Calculated properties

Rb2NaVOF5 (I4mm) | hybrid DFT (HSE06) | maximum absolute local magnetic moment on V (atomic-sphere integration): 0.74 μB
TiNiRhGa (F-43m) | DFT (r2SCAN) | reflectance trough wavelength: 510 nm | reflectance at the dip minimum: 42 %
KMn2InCl8 (C2/m) | hybrid DFT (HSE06) | computed minimum vertical gap between the valence and conduction bands: 3.80 eV
MnV2SbO8 (Cmmm) | hybrid DFT (HSE06) | computed minimum vertical gap between the valence and conduction bands: 2.12 eV | computed band-gap energy (incl. SOC): 1.87 eV